Task: estimate the r²SCAN result for Mg4TeSe3 in P-43m, no. 215.
Answer: ΔE_f -1.35 eV/atom

Task: estimate the MACE-MPA-0 (machine-learned potential) result for BaPb2Sn3O9 in P4/mmm, no. 123.
Answer: ΔE_f -1.78 eV/atom

Q: What does SevenNet-0+D3(BJ) (machine-learned potential) give for Sc2Sb2SeTe5 in R3m?
A: The ΔE_f is -0.75 eV/atom.

Task: estimate the r²SCAN result for NbSiC2 in P3m1, no. 156.
Answer: ΔE_f -0.08 eV/atom